MACE-MPA-0 (machine-learned potential) predicts that NpAsTe in P4/nmm, no. 129 has a volume of 25 Å³ per atom. SevenNet-0 (machine-learned potential) gives Hg2Zn3S2Te3 in Imm2, no. 44 a volume of 28 Å³ per atom. r2SCAN meta-GGA predicts that Ca6CuPtAu in P312, no. 149 has a volume of 33 Å³ per atom. DFT (PBEsol) predicts that Sc2PdSi2 in P4/mbm, no. 127 has a volume of 17 Å³ per atom.